## reaction of aqueous NH₃ with SiH(SiH₃)₂-H (a cluster model of silicon) that breaks the Si-H bond, direct mechanism with no adduct intermediate, 3 additional explicit waters, etchant concentration 1 mol/L
r2SCAN-D4/SMD//B3LYP-D4 results
remark: this method missed its lab check; rough, as its top isn't a saddle
Gibbs energy barrier at 25 °C (largest rise from the reactants or any minimum reached first): 154.6 kJ/mol
log10 of the Eyring rate per bond in s⁻¹ (25 °C, 1 mol/L of etchant): -14.3

## splitting of the silicon–hydrogen bond of Si(GeH₃)₃–H (a cluster mimicking SiGe) by the OH⁻ anion in water, plus 3 explicit H2O, etchant conc. 1 M, proceeding associatively
PBE0-D3(BJ)/SMD//B3LYP-D4 results
remark: this method missed its lab check
Gibbs energy barrier at 25 °C (largest rise from the reactants or any minimum reached first): 78.2 kJ/mol
log10 of the Eyring rate per bond in s⁻¹ (25 °C, 1 mol/L of etchant): -0.9

## the aqueous cleavage of the Si-Ge bond of SiH(SiH3)2-GeH3 (a cluster model of SiGe) by F⁻, 3 further explicit waters, etchant at 1 mol/L, an alternative to the lowest path found, direct path with no adduct
PBE0-D3(BJ)/SMD//B3LYP-D4 results
remark: this method missed its lab check; ωB97M-V's barriers for Ge and SiGe are far above those from measured etch rates
Gibbs energy barrier at 25 °C (largest rise from the reactants or any minimum reached first): 103.9 kJ/mol

## cleavage of the Ga–N bond by HCl in water for the Ga(OH)₂(H₂O)-NHGa(OH)₂(H₂O) cluster model of GaN, pathway with the new ligand coordinating to the metal first, 3 additional explicit waters, preformed etchant complex at 1 mol/L
ωB97M-V/C-PCM//B3LYP-D4 results
remark: this method missed its lab check; the metal has fewer neighbors than in many solids, so may react far more easily than its film; the metal may hold too few waters; ωB97M-V's barriers on metals are below measured ones; forms with a further bridge, which can be much lower, were left out
Gibbs energy barrier at 25 °C (largest rise from the reactants or any minimum reached first): 37.3 kJ/mol
log10 of the Eyring rate per bond in s⁻¹ (25 °C, 1 mol/L of preassociated etchant): 6.3

## GeH(GeH₃)(SiH₃)-SiH₃ + HO₂⁻ reaction in aqueous solution (Ge–Si bond oxidation, SiGe cluster model), stepwise oxidation mechanism, 3 additional explicit waters, etchant concentration 1 mol/L
PBE0-D3(BJ)/SMD//B3LYP-D4 results
remark: this method missed its lab check; ωB97M-V's barriers for Ge and SiGe are far above those from measured etch rates
Gibbs energy barrier at 25 °C (largest rise from the reactants or any minimum reached first): 46.8 kJ/mol
log10 of the Eyring rate per bond in s⁻¹ (25 °C, 1 mol/L of etchant): 4.6

## aqueous cleavage of the Si-O bond of Si(OH)2-O in the ring Si(OH)2O(SiH2O)3 (a cluster model of SiO2) by water, 3 additional explicit water molecules, pure water, associative mechanism
LC-ωPBE-D3(BJ)/SMD//B3LYP-D4 results
remark: this method missed its lab check
Gibbs energy barrier at 25 °C (largest rise from the reactants or any minimum reached first): 84.1 kJ/mol
log10 of the Eyring rate per bond in s⁻¹ (25 °C, in pure water): -1.9

## the aqueous cleavage of the Si-Si bond of Si(SiH3)2(OH)-SiH3 (a cluster model of silicon) by HF2⁻, 3 further explicit waters, etchant at 1 mol/L, an alternative to the lowest path found, associative path
PBE0-D3(BJ)/SMD//B3LYP-D4 results
remark: this method missed its lab check
Gibbs energy barrier at 25 °C (largest rise from the reactants or any minimum reached first): 85.4 kJ/mol

## oxidation of the Ge–H bond in the Ge cluster model GeH₂(GeH₃)-H by peracetic acid in aqueous solution, oxidation in a single elementary step, 1 molar etchant, 3 more waters included explicitly
ωB97M-V/SMD//B3LYP-D4 results
remark: this method missed its lab check; B3LYP-D4 and ωB97M-V disagree, so the saddle may be misplaced; probably too high, as this functional overestimates saddles with a long O-O bond; ωB97M-V's barriers for Ge and SiGe are far above those from measured etch rates
Gibbs energy barrier at 25 °C (largest rise from the reactants or any minimum reached first): 130.2 kJ/mol
log10 of the Eyring rate per bond in s⁻¹ (25 °C, 1 mol/L of etchant): -10.0
log10 of the second-order Eyring rate constant per bond in L mol⁻¹ s⁻¹ (25 °C, dilute limit): -10.0

## oxidation of SiH₃–GeH₃ (SiGe model cluster) at the Si–Ge bond by CH3COOOH(aq), oxidation in a single elementary step, 1 molar etchant, 3 more waters included explicitly
r2SCAN-D4/SMD//B3LYP-D4 results
remark: this method missed its lab check; ωB97M-V's barriers for Ge and SiGe are far above those from measured etch rates
Gibbs energy barrier at 25 °C (largest rise from the reactants or any minimum reached first): 73.4 kJ/mol
log10 of the Eyring rate per bond in s⁻¹ (25 °C, 1 mol/L of etchant): -0.1

## aqueous cleavage of the Si-O bond of Si(OH)2-O in the ring Si(OH)2O(SiH2O)4 (a cluster model of SiO2) by water (helped by H3PO4), 3 additional H2O treated explicitly, etchant at 1 mol dm⁻³, associative route as a second alternative to the lowest found
PBE0-D3(BJ)/SMD//B3LYP-D4 results
remark: this method missed its lab check
Gibbs energy barrier at 25 °C (largest rise from the reactants or any minimum reached first): 89.8 kJ/mol

## oxidation of the Si–Ge bond in the SiGe cluster model SiHF₂-GeH₃ by H₂O₂ in aqueous solution, stepwise oxidation mechanism, 3 additional explicit waters, etchant concentration 1 mol/L
LC-ωPBE-D3(BJ)/SMD//B3LYP-D4 results
remark: this method missed its lab check; ωB97M-V's barriers for Ge and SiGe are far above those from measured etch rates
Gibbs energy barrier at 25 °C (largest rise from the reactants or any minimum reached first): 78.1 kJ/mol
log10 of the Eyring rate per bond in s⁻¹ (25 °C, 1 mol/L of etchant): -0.9

## aqueous cleavage of the Si-N bond of Si(NH2)3-NH2 (a cluster model of silicon nitride) by water (helped by NH4⁺), with 3 extra explicit water molecules and 1 M etchant, via an associative route other than the lowest route identified
ωB97M-V/C-PCM//B3LYP-D4 results
remark: this method missed its lab check; ωB97M-V's Si-N barriers are far below those from measured etch rates
Gibbs energy barrier at 25 °C (largest rise from the reactants or any minimum reached first): 53.5 kJ/mol

## the aqueous oxidation of the Si-Si bond of Si(OSiH3)(SiH3)2-SiH3 (a cluster model of silicon under its native oxide) by HO2⁻, 3 further explicit waters, etchant at 1 mol/L, multistep oxidation
ωB97M-V/C-PCM//B3LYP-D4 results
remark: this method missed its lab check; rough, as its top isn't a saddle
Gibbs energy barrier at 25 °C (largest rise from the reactants or any minimum reached first): 27.8 kJ/mol
log10 of the Eyring rate per bond in s⁻¹ (25 °C, 1 mol/L of etchant): 7.9

## breaking of the silicon–silicon bond in Si(GeH₃)(SiH₃)(OH)-SiH₃ (a molecular model of SiGe) by the HF₂⁻ ion in water, with 3 extra explicit water molecules and 1 M etchant, via an associative route other than the lowest route identified
LC-ωPBE-D3(BJ)/SMD//B3LYP-D4 results
remark: this method missed its lab check
Gibbs energy barrier at 25 °C (largest rise from the reactants or any minimum reached first): 102.2 kJ/mol

## V–O bond cleavage in VO(OH)₂-OVO(OH)₂ (a cluster model of V₂O₅) by F⁻ in aqueous solution, 3 additional explicit water molecules, 1 M etchant, pathway in which the metal first binds the incoming group
PBE0-D3(BJ)/SMD//B3LYP-D4 results
remark: this method missed its lab check; the metal has fewer neighbors than in many solids, so may react far more easily than its film; the metal may hold too few waters; ωB97M-V's barriers on metals are below measured ones; forms with a further bridge, which can be much lower, were left out
Gibbs energy barrier at 25 °C (largest rise from the reactants or any minimum reached first): 46.9 kJ/mol
log10 of the Eyring rate per bond in s⁻¹ (25 °C, 1 mol/L of etchant): 4.6

## aqueous cleavage of the In-N bond of [In(OH)3-NH2]⁻ (a cluster model of InN in an alkali) by F⁻, 3 additional explicit water molecules, 1 M etchant, pathway in which the metal first binds the incoming group
r2SCAN-D4/SMD//B3LYP-D4 results
remark: this method missed its lab check; continuum solvation is poor at so high a charge; the metal has fewer neighbors than in many solids, so may react far more easily than its film; the metal may hold too few waters; ωB97M-V's barriers on metals are below measured ones
Gibbs energy barrier at 25 °C (largest rise from the reactants or any minimum reached first): 27.2 kJ/mol
log10 of the Eyring rate per bond in s⁻¹ (25 °C, 1 mol/L of etchant): 8.0

## the aqueous cleavage of the Si-O bond of Si(OH)F2-OSiH3 (a cluster model of SiO2) by HF2⁻, 6 further explicit waters, etchant at 1 mol/L, an alternative to the lowest path found, associative path
r2SCAN-D4/SMD//B3LYP-D4 results
remark: this method missed its lab check
Gibbs energy barrier at 25 °C (largest rise from the reactants or any minimum reached first): 28.2 kJ/mol

## H₂SO₅-induced Si–C bond oxidation in aqueous medium for a cluster mimicking low-k SiOC:H (Si(OSiH₃)₃-CH₃), nonconcerted oxidation, 3 additional explicit H₂O, 1 M preformed etchant complex
PBE0-D3(BJ)/SMD//B3LYP-D4 results
remark: this method missed its lab check
Gibbs energy barrier at 25 °C (largest rise from the reactants or any minimum reached first): 155.0 kJ/mol
log10 of the Eyring rate per bond in s⁻¹ (25 °C, 1 mol/L of preassociated etchant): -14.4

## aqueous cleavage of the Al-N bond of [Al(OH)3-NH2]⁻ (a cluster model of AlN in an alkali) by water, pure-water hydrolysis, 3 explicit water molecules added
ωB97M-V/C-PCM//B3LYP-D4 results
remark: this method missed its lab check; the metal has fewer neighbors than in many solids, so may react far more easily than its film; the metal may hold too few waters; ωB97M-V's barriers on metals are below measured ones
Gibbs energy barrier at 25 °C (largest rise from the reactants or any minimum reached first): 0.0 kJ/mol
log10 of the Eyring rate per bond in s⁻¹ (25 °C, in pure water): 12.8

## wet-etch step in which aqueous OH⁻ breaks the W-O bond of the WO₃ cluster model WO₂(OH)-OWO₂OH, hydrolytic pathway, 1 M etchant, 3 added explicit waters
ωB97M-V/C-PCM//B3LYP-D4 results
remark: this method missed its lab check; the metal has fewer neighbors than in many solids, so may react far more easily than its film; the metal may hold too few waters; ωB97M-V's barriers on metals are below measured ones; forms with a further bridge, which can be much lower, were left out
Gibbs energy barrier at 25 °C (largest rise from the reactants or any minimum reached first): 63.4 kJ/mol
log10 of the Eyring rate per bond in s⁻¹ (25 °C, 1 mol/L of etchant): 1.7

## the aqueous oxidation of the Ge-Si bond of Ge(SiH3)(OH)2-SiH3 (a cluster model of SiGe) by H2O2, 6 further explicit waters, etchant at 1 mol/L, multistep oxidation
LC-ωPBE-D3(BJ)/SMD//B3LYP-D4 results
remark: this method missed its lab check; ωB97M-V's barriers for Ge and SiGe are far above those from measured etch rates
Gibbs energy barrier at 25 °C (largest rise from the reactants or any minimum reached first): 113.0 kJ/mol
log10 of the Eyring rate per bond in s⁻¹ (25 °C, 1 mol/L of etchant): -7.0

## the aqueous cleavage of the Si-O bond of Si(OSiH3)2(OCH3)-OSiH3 (a cluster model of SiO2) by OH⁻, 3 further explicit waters, etchant at 1 mol/L, associative path
ωB97M-V/C-PCM//B3LYP-D4 results
remark: this method missed its lab check
Gibbs energy barrier at 25 °C (largest rise from the reactants or any minimum reached first): 51.2 kJ/mol
log10 of the Eyring rate per bond in s⁻¹ (25 °C, 1 mol/L of etchant): 3.8

## aqueous Hf-O scission with H₂O₂ as the etching species (no O-O cleavage, Hf(OH)₃-OHf(OH)₃ cluster for HfO₂), 3 additional explicit water molecules, 1 M etchant, pathway in which the metal first binds the incoming group
ωB97M-V/SMD//B3LYP-D4 results
remark: this method missed its lab check; the metal has fewer neighbors than in many solids, so may react far more easily than its film; the metal may hold too few waters; ωB97M-V's barriers on metals are below measured ones; forms with a further bridge, which can be much lower, were left out
Gibbs energy barrier at 25 °C (largest rise from the reactants or any minimum reached first): 54.6 kJ/mol
log10 of the Eyring rate per bond in s⁻¹ (25 °C, 1 mol/L of etchant): 3.2

## the aqueous cleavage of the Ge-Si bond of Ge(OSiH3)(SiH3)2-SiH3 (a cluster model of SiGe under its native oxide) by HF, 3 further explicit waters, etchant at 1 mol/L, direct path with no adduct
ωB97M-V/C-PCM//B3LYP-D4 results
remark: this method missed its lab check; ωB97M-V's barriers for Ge and SiGe are far above those from measured etch rates
Gibbs energy barrier at 25 °C (largest rise from the reactants or any minimum reached first): 164.9 kJ/mol
log10 of the Eyring rate per bond in s⁻¹ (25 °C, 1 mol/L of etchant): -16.1